First-principles data

In3GaAl4As8 [Cm], neutral In-site vacancy (V_In) (site 3 of 3), 32-atom host supercell, chemical potentials taken from the elemental phases
functional: DFT-LDA
remark: doubtful: it includes the strain energy of another functional's geometry
formation enthalpy: 3.55 eV